DFT results

With HSE06, we obtain for B2PAs (Pmc2_1) (-1.2% biaxial strain in the (001) plane) a longest center-to-vertex distance in the As coordination polyhedron of 2.070 Å and a strain component in the direction normal to (001) of 0.150 %. With HSE06, we obtain for In3AlAs2Sb2 (Cmm2) (+1% uniaxial strain along [010]) a longest center-to-vertex distance in the As coordination polyhedron of 2.684 Å and a mean lateral strain ε_lat of -0.264 %. With r²SCAN, we obtain for Al5PAsSb3 (Imm2) a longest center-to-vertex distance in the As coordination polyhedron of 2.503 Å. With HSE06, we obtain for Ga4PAsSb2 (Pmm2) (+0.75% uniaxial strain along [010]) a longest center-to-vertex distance in the As coordination polyhedron of 2.526 Å and a mean lateral strain ε_lat of -0.162 %.